Computed values

PtPdAgAl (space group P4mm, #99), Cd dopant on an Al site (Cd_Al), sublattice concentration 1/8 by PET-OMat-S (machine-learned potential) => substitution energy 2.17 eV
Ta2NbMoC3 (space group R3m, #160), Mn dopant on a Ta site (Mn_Ta) (3-fold site), sublattice concentration 1/8 by MACE-MPA-0 (machine-learned potential) => substitution energy 0.82 eV
SnSi9 (space group I-4, #82), Al dopant on a Sn site (Al_Sn), sublattice concentration 1/4 by r²SCAN (remark: doubtful) => substitution energy 0.36 eV
C15 NbCo2, Mg dopant on a Co site (Mg_Co), sublattice concentration 1/16 by HSE (remark: doubtful: it includes the strain energy of another functional's geometry) => substitution energy 0.43 eV
PtSSe, Te dopant on a Se site (Te_Se) (site 3 of 4) in a sheet, sublattice concentration 1/12 by GGA-PBEsol => substitution energy 0.22 eV
Hf2Ge (space group I4/mcm, #140), Mn dopant on a Ge site (Mn_Ge), sublattice concentration 1/8 by PET-OMat-S (machine-learned potential) => substitution energy 2.11 eV
La6Ir2PtNi (space group R3, #146), Cu dopant on a Pt site (Cu_Pt), sublattice concentration 1/4 by r²SCAN => substitution energy 2.39 eV
Ti2GaC MAX phase, Mg dopant on a Ti site (Mg_Ti), sublattice concentration 1/16 by SOGGA => substitution energy 2.64 eV
SrCa3Mg (space group Pm-3m, #221), Li dopant on a Mg site (Li_Mg), sublattice concentration 1/6 by PET-OMat-S (machine-learned potential) => substitution energy 0.21 eV
L12 PtCu3, Co dopant on a Pt site (Co_Pt), sublattice concentration 1/8 by HSE (remark: doubtful: it includes the strain energy of another functional's geometry) => substitution energy 0.59 eV
gamma-Ti3O5, N dopant on an O site (N_O) (site 1 of 3), sublattice concentration 1/20 by DFT-LDA (remark: doubtful: it includes the strain energy of another functional's geometry) => substitution energy 2.24 eV
SiC (space group P3m1), Co substituting for Si (site 4 of 5), 1 in 20 by r²SCAN => substitution energy 3.86 eV
Y2V2O7 (space group C2/m, #12), N dopant on an O site (N_O) (site 3 of 3), sublattice concentration 1/21 by HSE (remark: doubtful: it includes the strain energy of another functional's geometry) => substitution energy 2.31 eV
CaRh6As4 (space group P-6m2, #187), Si dopant on an As site (Si_As) (9-fold site), sublattice concentration 1/12 by MS0 (remark: doubtful: it includes the strain energy of another functional's geometry) => substitution energy -0.99 eV
ZrSnS4 (space group P1, #1), Ga dopant on a Sn site (Ga_Sn) (site 1 of 2), sublattice concentration 1/4 by r²SCAN+D3(BJ) => substitution energy 0.81 eV
Cu4BiP10 (space group R3m, #160), Ge dopant on a Bi site (Ge_Bi), sublattice concentration 1/4 by GGA-PBEsol => substitution energy -0.36 eV